ScNi4Pt (Cmmm); DFT-PBEsol (remark: doubtful: the cell and its end members may not have kept one structure); enthalpy of mixing ΔH_mix from the P6/mmm end members ScNi5 and ScPt5: -63.02 meV per atom
ScNi2Pt3 (Cmmm, No. 65); MACE-MPA-0 (machine-learned potential) (remark: doubtful: the cell and its end members may not have kept one structure); enthalpy of mixing ΔH_mix from the P6/mmm end members ScNi5 and ScPt5: -96.72 meV per atom
ScNiPt4 (Cmmm); MACE-MPA-0 (machine-learned potential) (remark: doubtful: the cell and its end members may not have kept one structure); enthalpy of mixing ΔH_mix from the P6/mmm end members ScNi5 and ScPt5: -68.17 meV per atom